MnCoRhZn (F-43m) was studied in r2SCAN meta-GGA, where its imaginary part of the interband dielectric function at 3 eV equals 18 and its imaginary part of the interband dielectric function at 5 eV equals 7.0.
SrAu4ZnIn (I-4m2) was studied in r2SCAN meta-GGA, where its imaginary part of the interband dielectric function at 3 eV equals 7.7 and its imaginary part of the interband dielectric function at 5 eV equals 4.0.
NbIr6Al5 (Immm) was studied in r2SCAN meta-GGA, where its imaginary part of the interband dielectric function at 3 eV equals 17 and its imaginary part of the interband dielectric function at 5 eV equals 10.
Within r2SCAN meta-GGA, La2Rh3InGe4 (P-4m2) is found to have an imaginary part of the interband dielectric function at 0.5 eV of 55, an imaginary part of the interband dielectric function at 0.75 eV of 38, an imaginary part of the interband dielectric function at 1 eV of 27, an imaginary part of the interband dielectric function at 1.25 eV of 23, an imaginary part of the interband dielectric function at 1.5 eV of 17 and an imaginary part of the interband dielectric function at 2 eV of 12.
LaRhZn (P-62m) was studied in r2SCAN meta-GGA, where its imaginary part of the interband dielectric function at 0.5 eV equals 67, its imaginary part of the interband dielectric function at 0.75 eV equals 54, its imaginary part of the interband dielectric function at 1 eV equals 45, its imaginary part of the interband dielectric function at 1.25 eV equals 37, its imaginary part of the interband dielectric function at 1.5 eV equals 24 and its imaginary part of the interband dielectric function at 2 eV equals 21.
Within r2SCAN meta-GGA, Sr2GaSi2 (C2/m) is found to have an imaginary part of the interband dielectric function at 0.5 eV of 36, an imaginary part of the interband dielectric function at 0.75 eV of 27, an imaginary part of the interband dielectric function at 1 eV of 17, an imaginary part of the interband dielectric function at 1.25 eV of 11, an imaginary part of the interband dielectric function at 1.5 eV of 9.5 and an imaginary part of the interband dielectric function at 2 eV of 12.
Within r2SCAN meta-GGA, HfTi2C (R-3m) is found to have an imaginary part of the interband dielectric function at 3 eV of 14 and an imaginary part of the interband dielectric function at 5 eV of 6.6.
Zr2Fe3Ir (R-3m) was studied in r2SCAN meta-GGA, where its imaginary part of the interband dielectric function at 0.5 eV equals 55, its imaginary part of the interband dielectric function at 0.75 eV equals 44, its imaginary part of the interband dielectric function at 1 eV equals 32, its imaginary part of the interband dielectric function at 1.25 eV equals 32, its imaginary part of the interband dielectric function at 1.5 eV equals 36 and its imaginary part of the interband dielectric function at 2 eV equals 27.
Hf2Cu3Ga4 (Cmce) was studied in r2SCAN meta-GGA, where its imaginary part of the interband dielectric function at 0.5 eV equals 69, its imaginary part of the interband dielectric function at 0.75 eV equals 60, its imaginary part of the interband dielectric function at 1 eV equals 46, its imaginary part of the interband dielectric function at 1.25 eV equals 30, its imaginary part of the interband dielectric function at 1.5 eV equals 23 and its imaginary part of the interband dielectric function at 2 eV equals 20.
Within r2SCAN meta-GGA, LaPdCd (P-62m) is found to have an imaginary part of the interband dielectric function at 0.5 eV of 94, an imaginary part of the interband dielectric function at 0.75 eV of 49, an imaginary part of the interband dielectric function at 1 eV of 29, an imaginary part of the interband dielectric function at 1.25 eV of 19, an imaginary part of the interband dielectric function at 1.5 eV of 19 and an imaginary part of the interband dielectric function at 2 eV of 14.
Ga4Bi3As (R3m) was studied in r2SCAN+rVV10, where its imaginary part of the interband dielectric function at 0.5 eV equals 7.9, its imaginary part of the interband dielectric function at 0.75 eV equals 5.5, its imaginary part of the interband dielectric function at 1 eV equals 8.7, its imaginary part of the interband dielectric function at 1.25 eV equals 17, its imaginary part of the interband dielectric function at 1.5 eV equals 20 and its imaginary part of the interband dielectric function at 2 eV equals 14.
Within r2SCAN meta-GGA, Y2AsO (Pmmn) is found to have an imaginary part of the interband dielectric function at 0.5 eV of 1.8, an imaginary part of the interband dielectric function at 0.75 eV of 1.6, an imaginary part of the interband dielectric function at 1 eV of 6.7, an imaginary part of the interband dielectric function at 1.25 eV of 13, an imaginary part of the interband dielectric function at 1.5 eV of 6.0 and an imaginary part of the interband dielectric function at 2 eV of 3.9.
Y2RhZn6 (P-3m1) was studied in r2SCAN meta-GGA, where its imaginary part of the interband dielectric function at 3 eV equals 12 and its imaginary part of the interband dielectric function at 5 eV equals 6.2.
Hf2CoB2 (Cmmm) was studied in r2SCAN meta-GGA, where its imaginary part of the interband dielectric function at 3 eV equals 15 and its imaginary part of the interband dielectric function at 5 eV equals 9.6.
Within r2SCAN meta-GGA, YZr2NiCu2Al3 (Amm2) is found to have an imaginary part of the interband dielectric function at 3 eV of 12 and an imaginary part of the interband dielectric function at 5 eV of 8.9.
Within r2SCAN meta-GGA, Ni5Ir (Cmmm) is found to have an imaginary part of the interband dielectric function at 3 eV of 14 and an imaginary part of the interband dielectric function at 5 eV of 4.7.